Simulation summary

orthorhombic KNiPaS3 in Cmcm / r2SCAN meta-GGA / average partial charge on potassium by Bader partitioning: 0.83 e / average partial charge on nickel by Bader partitioning: 0.27 e / average partial charge on protactinium by Bader partitioning: 2.20 e / average partial charge on sulfur by Bader partitioning: -1.10 e
Ca2CuGa7 in P-4m2 / r2SCAN meta-GGA / average partial charge on calcium by Bader partitioning: 1.39 e / average partial charge on copper by Bader partitioning: -0.34 e / average partial charge on gallium by Bader partitioning: -0.35 e
Fe4CoPt3 in I4/mmm / r2SCAN meta-GGA / average partial charge on iron by Bader partitioning: 0.68 e / average partial charge on cobalt by Bader partitioning: 0.06 e / average partial charge on platinum by Bader partitioning: -0.92 e
monoclinic Na4Ca2SiP4 in Cc / r2SCAN meta-GGA / average partial charge on sodium by Bader partitioning: 0.82 e / average partial charge on calcium by Bader partitioning: 1.42 e / average partial charge on silicon by Bader partitioning: 1.87 e / average partial charge on phosphorus by Bader partitioning: -1.99 e
rhombohedral LaAu9Bi2 in R-3m / r2SCAN meta-GGA / average partial charge on lanthanum by Bader partitioning: 1.79 e / average partial charge on gold by Bader partitioning: -0.30 e / average partial charge on bismuth by Bader partitioning: 0.47 e
triclinic Ba4Ti11O26 in P1 / r2SCAN meta-GGA / average partial charge on barium by Bader partitioning: 1.65 e / average partial charge on titanium by Bader partitioning: 2.31 e / average partial charge on oxygen by Bader partitioning: -1.23 e
PbTh2N2 in I4/mmm / r2SCAN meta-GGA / average partial charge on lead by Bader partitioning: -1.07 e / average partial charge on thorium by Bader partitioning: 2.27 e / average partial charge on nitrogen by Bader partitioning: -1.73 e
Na2Mn2S3 in C2/c / r2SCAN meta-GGA / average partial charge on sodium by Bader partitioning: 0.86 e / average partial charge on manganese by Bader partitioning: 1.15 e / average partial charge on sulfur by Bader partitioning: -1.34 e
rhombohedral Sc3TiNb3N8 in R-3m / r2SCAN meta-GGA / average partial charge on scandium by Bader partitioning: 1.84 e / average partial charge on titanium by Bader partitioning: 2.00 e / average partial charge on niobium by Bader partitioning: 2.12 e / average partial charge on nitrogen by Bader partitioning: -1.73 e
CeRu4Sb12 in Im-3 / r2SCAN meta-GGA / average partial charge on cerium by Bader partitioning: 1.56 e / average partial charge on ruthenium by Bader partitioning: -0.54 e / average partial charge on antimony by Bader partitioning: 0.05 e
Y4Bi3 in I-43d / r2SCAN+rVV10 / average partial charge on yttrium by Bader partitioning: 1.43 e / average partial charge on bismuth by Bader partitioning: -1.91 e
tetragonal VZnAl2 in P4/mmm / r2SCAN meta-GGA / average partial charge on vanadium by Bader partitioning: 0.38 e / average partial charge on zinc by Bader partitioning: -0.97 e / average partial charge on aluminum by Bader partitioning: 0.30 e
tetragonal Mn8Co in I4/mmm / r2SCAN meta-GGA / average partial charge on manganese by Bader partitioning: 0.08 e / average partial charge on cobalt by Bader partitioning: -0.61 e
rhombohedral Y3ThRu4 in R-3m / r2SCAN meta-GGA / average partial charge on yttrium by Bader partitioning: 1.55 e / average partial charge on thorium by Bader partitioning: 1.23 e / average partial charge on ruthenium by Bader partitioning: -1.47 e
monoclinic GdIn3S6 in P21/m / r2SCAN meta-GGA / average partial charge on gadolinium by Bader partitioning: 1.93 e / average partial charge on indium by Bader partitioning: 1.45 e / average partial charge on sulfur by Bader partitioning: -1.05 e
monoclinic TiSbS4 in P2/m / r2SCAN+rVV10 / average partial charge on titanium by Bader partitioning: 1.86 e / average partial charge on antimony by Bader partitioning: 1.55 e / average partial charge on sulfur by Bader partitioning: -0.85 e
orthorhombic Zr2TaC3 in Pnma / r2SCAN meta-GGA / average partial charge on zirconium by Bader partitioning: 1.99 e / average partial charge on tantalum by Bader partitioning: 2.02 e / average partial charge on carbon by Bader partitioning: -2.00 e
PdAuSn4 in P4/mmm / r2SCAN meta-GGA / average partial charge on palladium by Bader partitioning: -0.78 e / average partial charge on gold by Bader partitioning: -0.96 e / average partial charge on tin by Bader partitioning: 0.43 e
MnAlTeO6 in C2/c / r2SCAN+U / average partial charge on manganese by Bader partitioning: 1.93 e / average partial charge on aluminum by Bader partitioning: 2.59 e / average partial charge on tellurium by Bader partitioning: 3.45 e / average partial charge on oxygen by Bader partitioning: -1.33 e
MnPd12Bi3 in P4/mmm / r2SCAN meta-GGA / average partial charge on manganese by Bader partitioning: 0.95 e / average partial charge on palladium by Bader partitioning: -0.25 e / average partial charge on bismuth by Bader partitioning: 0.69 e
tetragonal Zr2Pt2Ag in P4/mbm / r2SCAN meta-GGA / average partial charge on zirconium by Bader partitioning: 1.80 e / average partial charge on platinum by Bader partitioning: -1.64 e / average partial charge on silver by Bader partitioning: -0.33 e
cubic IrCuZnGa in F-43m / r2SCAN meta-GGA / average partial charge on iridium by Bader partitioning: -1.21 e / average partial charge on copper by Bader partitioning: 0.13 e / average partial charge on zinc by Bader partitioning: 0.48 e / average partial charge on gallium by Bader partitioning: 0.60 e
tetragonal NbO(PO4) (niobium oxyphosphate) in P4/n / r2SCAN meta-GGA / average partial charge on niobium by Bader partitioning: 2.94 e / average partial charge on phosphorus by Bader partitioning: 3.93 e / average partial charge on oxygen by Bader partitioning: -1.37 e
orthorhombic BaNi2Cu3 in Cmcm / r2SCAN meta-GGA / average partial charge on barium by Bader partitioning: 1.20 e / average partial charge on nickel by Bader partitioning: -0.27 e / average partial charge on copper by Bader partitioning: -0.22 e